{"formula": "low-density non-crystalline InGaZnO4 (mass density 5.24 g/cm³)", "case": "O atom (bonded to 2 In and 2 Zn; 3.43 Å from the defect) at interstitial H (charge +1; as a hydroxyl; nearest metals Zn at 2.6 Å, In at 2.6 Å, In at 2.7 Å, Zn at 2.9 Å and Zn at 3.1 Å)", "xc": "r2SCAN meta-GGA", "remark": "such values missed their lab check; a learned potential made the glass", "¹⁷O C_Q [MHz]": 2.09, "EFG asymmetry parameter η": 0.55}